HfZn2Si (P4/mmm, #123) was studied in DFT (r2SCAN), where its Hf 5d projected DOS at the Fermi level (states/eV per Hf atom) equals 0.57, its Zn 3d projected DOS at the Fermi level (states/eV per Zn atom) equals 0.011 and its Si 3p projected DOS at the Fermi level (states/eV per Si atom) equals 0.17.

Within DFT (r2SCAN), TiW3 (P4/mmm, #123) is found to have a Ti 3d projected DOS at the Fermi level (states/eV per Ti atom) of 0.92 and a W 5d projected DOS at the Fermi level (states/eV per W atom) of 0.65.

Within DFT (r2SCAN), Ba3Pt3Zn2 (Cmcm, #63) is found to have a Ba 5d projected DOS at the Fermi level (states/eV per Ba atom) of 0.53, a Pt 5d projected DOS at the Fermi level (states/eV per Pt atom) of 0.18 and a Zn 3d projected DOS at the Fermi level (states/eV per Zn atom) of 0.008.

V6CuAl5 (Immm, #71) was studied in DFT (r2SCAN), where its V 3d projected DOS at the Fermi level (states/eV per V atom) equals 0.39, its Cu 3d projected DOS at the Fermi level (states/eV per Cu atom) equals 0.053 and its Al 3p projected DOS at the Fermi level (states/eV per Al atom) equals 0.085.

Ca3Al2Sn2 (Immm, #71) was studied in DFT (r2SCAN), where its Ca 3d projected DOS at the Fermi level (states/eV per Ca atom) equals 0.29, its Al 3p projected DOS at the Fermi level (states/eV per Al atom) equals 0.23, its Sn 5s projected DOS at the Fermi level (states/eV per Sn atom) equals 0.002 and its Sn 5p projected DOS at the Fermi level (states/eV per Sn atom) equals 0.15.

Y3RuBr3 (P21/m, #11) was studied in r2SCAN+rVV10, where its Y 4d projected DOS at the Fermi level (states/eV per Y atom) equals 0.44, its Ru 4d projected DOS at the Fermi level (states/eV per Ru atom) equals 0.16 and its Br 4p projected DOS at the Fermi level (states/eV per Br atom) equals 0.025.

Y2Ni4Ge3Sb (P-4m2, #115) was studied in DFT (r2SCAN), where its Y 4d projected DOS at the Fermi level (states/eV per Y atom) equals 0.57, its Ni 3d projected DOS at the Fermi level (states/eV per Ni atom) equals 0.53, its Ge 4s projected DOS at the Fermi level (states/eV per Ge atom) equals 0.050, its Ge 4p projected DOS at the Fermi level (states/eV per Ge atom) equals 0.32, its Sb 5s projected DOS at the Fermi level (states/eV per Sb atom) equals 0.065 and its Sb 5p projected DOS at the Fermi level (states/eV per Sb atom) equals 0.20.

Zr3Bi (P4/mmm) was studied in DFT (r2SCAN), where its Zr 4d projected DOS at the Fermi level (states/eV per Zr atom) equals 1.10, its Bi 6s projected DOS at the Fermi level (states/eV per Bi atom) equals 0.018 and its Bi 6p projected DOS at the Fermi level (states/eV per Bi atom) equals 0.15.